Calculated properties

Ce-doped polar orthorhombic ZrO<sub>2</sub> (Pca2₁) with Ce on 12.5% of cation sites ((111) epitaxial film, biaxial strain of 0%, alloy modelled by one Zr<sub>28</sub>Ce<sub>4</sub>O<sub>64</sub> SQS, spatially uniform switching via a tetragonal structure) was studied in r2SCAN+rVV10, where its volume per cation site at the transition state equals 34.82 Å3 and its calculated energy band gap (at the transition state) equals 2.49 eV.

Within LAK on r2SCAN geometries, a hydroxyl's O at interstitial H (charge +1) in amorphous indium-gallium oxide (1:5 In:Ga) (remark: such values missed their lab check; a learned potential made the glass; some sites include a lasting rearrangement of the glass) is found to have an unsigned ¹⁷O QCC (C_Q), avg. of the 9 O(1 In, 1 Ga) sites of 5.70 MHz and an unsigned ¹⁷O QCC (C_Q), avg. of the 4 O(1 In, 2 Ga) sites of 4.77 MHz.

SiH<sub>2</sub>Cl<sub>2</sub> on clean TiC(100) (not dissociated, surface concentration 0.82E14 cm-2) was studied in r2SCAN+rVV10 (remark: this method missed its lab check; at best metastable, as a reacted form is lower in r2SCAN+rVV10), where its adsorption energy, defined as E(adsorbate/surface) − E(surface) − E(free adsorbate) equals -1.47 eV.

Within rev-vdW-DF2, the reaction Al(C2H5)F2* → AlF2* + C2H5* on Al/Ru-terminated RuAl(110) is found to have a stretched Al-C bond length in the TS geometry (bond breaking) of 2.38 Å, an imaginary frequency of the transition state (magnitude, rigid slab) of 110 1/cm, a net Bader charge of the adsorbate at the transition state of 0.00 e and a zero-point energy correction to the forward activation energy of -0.02 eV.

Within HSE06 hybrid DFT, As on Ga's site next to a vacancy of Ga in zinc-blende GaAs (F-43m) (charge -2, spin 1/2, about Cs symmetry, nucleus: As with 3 Ga at 2.46 Å and 1 As at 2.58 Å, with the most spin) is found to have a quadrupole coupling constant e²qQ/h of ⁷⁵As of 86.7 MHz, a η of 0.13, a Voronoi atomic spin population ρ of 0.188 electrons, an integrated s spin density inside the atomic PAW sphere of 0.013 electrons and a p-orbital spin population in the atom's PAW sphere of 0.090 electrons.

Within r2SCAN on HSE06 geometries, a substitutional Ir impurity at the Al site (Ir<sub>Al</sub>) in aluminium nitride (charge +1, spin 1/2, about C1 symmetry, nucleus: N with 3 Al at 1.87 to 1.92 Å and 1 Ir at 1.97 Å, 1.97 Å from the atom with the most spin) (remark: the sign means little, as η is near 1) is found to have a ¹⁴N quadrupole coupling constant e²qQ/h of 1.71 MHz.

Within HSE06 on r2SCAN+rVV10 geometries, an (010)-oriented 180° domain boundary in polar orthorhombic Hf<sub>0.125</sub>Zr<sub>0.875</sub>O<sub>2</sub>, space group Pca2_1 (inverted tetragonal order, polar layers lined up across the wall, wall region of Pbca type, single disorder realization, 168 sites) (remark: not checked against measurements) is found to have a domain-wall energy of -4 mJ/m².

Within r2SCAN meta-GGA, a Si dangling bond (backed by three Si) with added S near the interface of HfO2 on Si(001) (0.6 Å into the Si from interface 1, the upper (001) face of Si against HfO2) (remark: one site in one model; shallow levels aren't counted; a lower structure may be missing; the passivant also bonds to other atoms; the defect moves or rebonds away from this site) is found to have a thermodynamically stable charge state across the entire band gap of Si of 0.00 e.

Si2H6 adsorbed on Si-terminated tetragonal WSi2(112) precovered with 14.5 F per nm² (1.24 nm² cell) was studied in rev-vdW-DF2 (remark: this method missed its lab check on clean surfaces; the surface itself rearranges; the layer rearranges into a lower form than its reference; the layer has a lower arrangement that the search missed; may include a further rebuilding of the surface), where its energy of adsorption (negative = exothermic) equals -0.31 eV and its change in adsorption energy relative to the clean surface (positive = weaker binding) equals 0.08 eV.

a •In≡P2O dangling bond with an added Cl, near the Al<sub>2</sub>O<sub>3</sub>/InP(001) interface with In termination (interface 1 (cation-terminated upper (001) face of InP under Al<sub>2</sub>O<sub>3</sub>), 0.4 Å into InP) was studied in r2SCAN meta-GGA (remark: one site in one model; includes a wider rearrangement of the stack; the site was built around H, so may be tight; a lower structure may be missing; the passivant also bonds to other atoms; not checked against measurements), where its E<sub>pass</sub> (vs. Cl<sub>2</sub> molecules, E<sub>F</sub> at InP midgap, exothermic if negative) equals -2.34 eV and its passivation reaction energy (negative if exothermic) from HCl, releasing 1/2 H<sub>2</sub>, Fermi level at mid-gap of InP equals -1.37 eV.

The band of the C-H stretch of CH2 bonded to C and N (the 3rd highest in wavenumber of 3 such; 2 modes per cell) at the reacting site after the step O-H* + SiMe3(NC4H8) → O-SiMe2(NC4H8)* + CH4 on hydroxylated (101) face of α-cristobalite SiO<sub>2</sub> with 4.9 OH nm⁻² present as single silanols (cell area 1.6 nm²) was studied in rev-vdW-DF2 (remark: such values missed their lab check in r2SCAN+rVV10; the product may have lower forms), where its harmonic freq. (intensity-weighted avg.) equals 2877 1/cm.

A Ga atom (bonded to 5 O at 1.86 to 2.06 Å) in amorphous gallium-zinc oxide (5:1 Ga:Zn) (quenched sample no. 5, free of defects) was studied in r2SCAN with semicore states (remark: such values missed their lab check; a learned potential made the glass), where its ⁷¹Ga C_Q equals -8.4 MHz.